{"formula": "C7H4NiO2S7", "sg": "C2/c", "xc": "r2SCAN+D3(BJ)", "shortest H–X distance (X in the first shell) [angstrom]": 1.088, "d_max from H to its first coordination shell [angstrom]": 1.092}
{"formula": "ZrSc₂PbO₆", "sg": "R32", "xc": "GW (G0W0 from PBE)", "calculated Eg^dir [eV]": 3.374}